Calculated properties

formula, space group, case, method, remark, result
RhSb, -, "(001)-cut slab, ~10 Å thick", HISS, doubtful, density of states within about 0.2 eV of the Fermi level 0.271 states/eV per atom
Mo4V, "R-3m, No. 166", -, r2SCAN+SOC, doubtful: it includes the strain energy of another functional's geometry, energy of formation -0.09 eV/atom
InMgRhZr, "F-43m, No. 216", "(110) surface, 7.0 Å thick layer", MS-B86bl, doubtful: it includes the strain energy of another functional's geometry, surface energy 1.40 J/m2
Cu3P2Y, "C2/m, No. 12", -, PBEsol, -, energy of formation -0.63 eV/atom
In8Te3Se4S, P3m1, "P substituting for Se (site 3 of 4), 1 in 12", HSE06+D3(BJ), doubtful, calculated widest gap near the Fermi level 0.557 eV; net spin moment of the cell 1 μB
cobalt phosphoselenide (CoPSe), "Pbca, No. 61", -, evGW@r2SCAN, -, calculated band gap 1.54 eV
Au4Nb, "I4/m, No. 87", "(100) surface, 9.6 Å thick layer", HSE06, -, calculated band gap 0.00 eV
monoclinic InVO4, C2/m, "Zr substituting for V (site 1 of 2), 1 in 4", r2SCAN+rVV10, -, net spin moment of the cell 1 μB; largest spin moment on one atom 0.482 μB